We ran DFT (r2SCAN) on Rh2CsAs2 [I4/mmm] and found that its ΔEf is -0.7 eV/atom.